r2SCAN run on β-Si3N4 [P63/m], C on Si's site next to P on Si's site, charge -3, C1 symmetry, local vibrational mode: the highest of 5 found about its light atoms, mainly a stretch of N-P (remark: the defect has a further local mode, which wasn't calculated; further local modes may be missing) finished: isotopic shift in harmonic frequency on replacing ¹⁴N with ¹⁵N at a site 1.53 Å from the defect's P = -37.3 cm⁻¹
r²SCAN+rVV10 run on a single Ir adatom at a B step (with a triangular microfacet), with W in every second site of its edge, of Ir(111) (remark: this method missed its lab check on barriers; the added element's arrangement is assumed) finished: hop barrier on the terrace at the top of the step = 0.547 eV, edge-diffusion activation barrier at the lower step edge (hop mechanism) = 1.254 eV, step-descent barrier by hopping, from the upper step edge = 0.309 eV, Ehrlich–Schwöbel barrier via hopping (saddle-point energy at the step minus that on the terrace) = -0.918 eV, downhill exchange barrier at the step, from the upper edge = 0.769 eV, Ehrlich–Schwoebel barrier for exchange (step-descent saddle energy minus terrace saddle energy) = -0.458 eV